[r²SCAN] low-density a-InGaZnO4 (ρ = 5.53 g/cm³), In atom (with a share of the trapped electrons; neighbours O at 2.09, 2.15, 2.22 and 2.28 Å; nearest metal In at 2.68 Å; 4.54 Å from the defect) at an O vacancy holding one H (charge -1; as H on metal; the missing O was bonded to 1 In, 1 Ga and 1 Zn; nearest metals Ga at 1.8 Å, Zn at 1.9 Å, In at 2.6 Å, Ga at 2.8 Å and Ga at 3.4 Å) (remark: such values missed their lab check, which had only other elements; a learned potential made the glass; metals trap two of the electrons, and in HSE06 such forms are almost never as stable as charge +1): ¹¹⁵In nuclear quadrupole coupling constant (C_Q) = -237 MHz, electric-field-gradient (EFG) asymmetry η = 0.59